First-principles data

[r2SCAN] Sn3NiCa in I4mm, tetragonal: density = 6.36 g/cm³, energy above competing phases = 54 meV/atom, cohesive energy = 3.64 eV/atom, states at Fermi level = 0.32 per eV per atom
[r2SCAN] cubic perovskite CrSrO3 in Pm-3m, cubic: density = 5.63 g/cm³, energy above competing phases = 21 meV/atom, cohesive energy = 5.42 eV/atom, states at Fermi level = 0.44 per eV per atom
[r2SCAN] TaY3N4 in Cmmm, orthorhombic: density = 7.90 g/cm³, energy above competing phases = 69 meV/atom, cohesive energy = 6.67 eV/atom, states at Fermi level = 0.21 per eV per atom
[r2SCAN] RhFeLa2Si2 in P-4m2, tetragonal: density = 6.49 g/cm³, energy above competing phases = 76 meV/atom, cohesive energy = 5.27 eV/atom, states at Fermi level = 0.77 per eV per atom
[r2SCAN] Cd3Sc9O2 in P-3m1, trigonal: density = 4.84 g/cm³, energy above competing phases = 32 meV/atom, cohesive energy = 4.33 eV/atom, states at Fermi level = 0.76 per eV per atom
[r2SCAN+D4] Ga4LaLi2 in R-3m, rhombohedral: density = 5.52 g/cm³, energy above competing phases = 2 meV/atom, states at Fermi level = 0.20 per eV per atom
[r2SCAN] AlBeNa3Si2O8 in P21212, orthorhombic: density = 2.69 g/cm³, energy above competing phases = -11 meV/atom, cohesive energy = 5.67 eV/atom; vs expt.: density = 2.4 g/cm³ (orthorhombic, single crystal, measured density)
[r2SCAN] BeTe in F-43m: density = 5.01 g/cm³, energy above competing phases = -465 meV/atom, cohesive energy = 3.50 eV/atom; vs expt.: density = 5.09 g/cm³, cohesive energy = 661 kJ/mol (heats of formation)
[r2SCAN+rVV10] CdSb2O6 in P-31m, trigonal: density = 6.57 g/cm³, energy above competing phases = 5 meV/atom, cohesive energy = 4.27 eV/atom
[r2SCAN] ZrHfSb in I4/mmm, tetragonal: density = 9.71 g/cm³, energy above competing phases = -5 meV/atom, cohesive energy = 5.52 eV/atom, states at Fermi level = 0.57 per eV per atom
[r2SCAN] InCuSeS in I212121, orthorhombic: density = 5.27 g/cm³, energy above competing phases = 5 meV/atom, cohesive energy = 3.54 eV/atom
[r2SCAN] GdAsTe in Pnma, orthorhombic: density = 7.67 g/cm³, energy above competing phases = -41 meV/atom, cohesive energy = 4.40 eV/atom
[r2SCAN] AlDy in Pm-3m, cubic: density = 6.84 g/cm³, energy above competing phases = 39 meV/atom, states at Fermi level = 0.31 per eV per atom; vs expt.: AlDy (cubic): density = 6.298 g/cm³ (X-ray density)
[r2SCAN] Tc2ThSi2 in I4/mmm, tetragonal: density = 9.04 g/cm³, energy above competing phases = -1 meV/atom, cohesive energy = 6.25 eV/atom, states at Fermi level = 0.89 per eV per atom
[r2SCAN+rVV10] NiAs-type NiTe: density = 8.59 g/cm³, energy above competing phases = 35 meV/atom, cohesive energy = 3.88 eV/atom, states at Fermi level = 0.65 per eV per atom; vs expt.: density = 8.47 g/cm³ (imgreite, calculated from X-ray cell), cohesive energy = 660 kJ/mol (heats of formation)
[r2SCAN] BiNiO3 in P21/c: density = 9.32 g/cm³, energy above competing phases = 36 meV/atom, cohesive energy = 4.23 eV/atom, states at Fermi level = 0.03 per eV per atom
[r2SCAN] WCaN3 in C2/m, monoclinic: density = 6.10 g/cm³, energy above competing phases = 105 meV/atom, cohesive energy = 5.68 eV/atom
[r2SCAN] gamma-CuTi-type AgTi: density = 7.66 g/cm³, energy above competing phases = 24 meV/atom, cohesive energy = 3.81 eV/atom, states at Fermi level = 0.56 per eV per atom
[r2SCAN] quadruple perovskite Fe4Cu3SmO12: density = 6.45 g/cm³, energy above competing phases = -4 meV/atom, states at Fermi level = 0.17 per eV per atom
[r2SCAN] Bi2CaSe4 in Pm, monoclinic: density = 6.23 g/cm³, energy above competing phases = 38 meV/atom, cohesive energy = 3.33 eV/atom
[r2SCAN] NiV11O18 in P1: density = 5.06 g/cm³, energy above competing phases = 24 meV/atom, cohesive energy = 6.13 eV/atom, states at Fermi level = 0.31 per eV per atom
[PBEsol] AlNi7 in I4/mmm, tetragonal: density = 8.56 g/cm³, energy above competing phases = 8 meV/atom, states at Fermi level = 1.36 per eV per atom
[r2SCAN] SrTa4O11 in P6322: density = 7.81 g/cm³, energy above competing phases = -15 meV/atom, cohesive energy = 7.28 eV/atom
[HSE06] TiMgDy2O6 in P21/c, monoclinic: density = 7.31 g/cm³, energy above competing phases = 10 meV/atom